DFT results

MACE-MPA-0 (machine-learned potential) run on Au1 Cu2 Mg1 (space group I4/mmm) finished: shear modulus (Hill average) = 40.25 GPa, Young's modulus (Hill average) = 106.8 GPa, elastic constant C11 = 134.1 GPa, elastic constant C12 = 89.02 GPa, elastic constant C13 = 87.74 GPa, elastic constant C33 = 126.9 GPa
rVV10 run on Co1 S4 Sb1 (space group C2/m) finished: shear modulus (Hill average) = 27.46 GPa, Young's modulus (Hill average) = 68.57 GPa, Poisson's ratio (Hill average) = 0.248
rVV10 run on MgGa2Se4 (magnesium gallium selenide) (space group R-3m) finished: shear modulus (Hill average) = 17.60 GPa, Young's modulus (Hill average) = 45.46 GPa, elastic constant C11 = 78.25 GPa, elastic constant C12 = 33.11 GPa, elastic constant C13 = 14.90 GPa, elastic constant C33 = 55.43 GPa
PET-OMat-S (machine-learned potential) run on As2 Ca1 Mg3 N6 (space group P1) finished: shear modulus (Hill average) = 61.75 GPa, Young's modulus (Hill average) = 157.8 GPa, highest zone-centre vibration of the computed cell = 823.0 cm⁻¹, energy of mixing from Mg2AsN3 and Ca2AsN3 in the Cmc21 structure = 15.53 meV/atom, Poisson's ratio (Hill average) = 0.278, longitudinal speed of sound in a polycrystal = 7.417 km/s
PET-OMAD-S (machine-learned potential) run on Na1 S1 Se2 Tl1 (space group Cm) (remark: doubtful: it relaxed to a cell whose proportions differ from the given one's by over 8%) finished: shear modulus (Hill average) = 8.75 GPa, Young's modulus (Hill average) = 22.69 GPa, Poisson's ratio (Hill average) = 0.297, longitudinal speed of sound in a polycrystal = 2.400 km/s, transverse speed of sound in a polycrystal = 1.290 km/s, elastic Debye temperature = 144.1 K
PET-OMat-S (machine-learned potential) run on Hf1 In1 Sb1 (space group P4/nmm) finished: shear modulus (Hill average) = 19.04 GPa, Young's modulus (Hill average) = 52.82 GPa, elastic constant C11 = 89.05 GPa, elastic constant C12 = 86.32 GPa, elastic constant C13 = 55.19 GPa, elastic constant C33 = 129.3 GPa
MACE-MPA-0 (machine-learned potential) run on Br2 Cs1 I4 In2 Y1 (space group P1) finished: shear modulus (Hill average) = 2.24 GPa, Young's modulus (Hill average) = 6.15 GPa, highest zone-centre vibration of the computed cell = 159.9 cm⁻¹, energy of mixing from CsYIn2Br6 and CsYIn2I6 in the R3 structure = -4.283 meV/atom, Poisson's ratio (Hill average) = 0.372, longitudinal speed of sound in a polycrystal = 1.720 km/s
PET-OMat-S+D3(BJ) (machine-learned potential) run on YScN2 (space group Pmmn) finished: shear modulus (Hill average) = 136.1 GPa, Young's modulus (Hill average) = 325.0 GPa, Poisson's ratio (Hill average) = 0.194, longitudinal speed of sound in a polycrystal = 8.272 km/s, transverse speed of sound in a polycrystal = 5.095 km/s, elastic Debye temperature = 715.1 K